DFT results

HSE06 run on BN (space group F-43m), vacancy of N next to interstitial H, charge +1, spin 1/2, about C3v symmetry, nucleus: B with 4 N at 1.55 to 1.59 Å, 4.3 Å from the atom with the most spin, mean of 3 alike (remark: in a test radical the isotropic part was over 25% off the all-electron value) finished: a_iso(¹¹B) = 6.97 MHz, A_dip(¹¹B) (A∥ = A_iso + 2A_dip) = 0.96 MHz
PBEsol on HSE06 geometries run on 4H-SiC, aluminum–boron complex (Al_Si–B_C), 4H polytype, charge +1, spin 1/2, on the hexagonal site of Si and the quasi-cubic site of C, about Cs symmetry, nucleus: B with 3 Si at 1.93 to 1.96 Å and 1 Al at 2.38 Å, part of the defect and with the most spin (remark: this charge is never the stable one; probably depends on the cell's size) finished: a_iso(¹¹B) = 4.04 MHz, A_dip(¹¹B) (A∥ = A_iso + 2A_dip) = 9.00 MHz, nuclear quadrupole coupling constant of ¹¹B = 4.23 MHz, Voronoi atomic spin population ρ = 0.123 electrons